Simulation summary

compound & space group & functional & ρλ figure of merit along the worst transport axis [×10⁻¹⁶ Ω m²] \\
\hline
Nb3W2Mo4 & P-3m1 & r2SCAN & 10.0 \\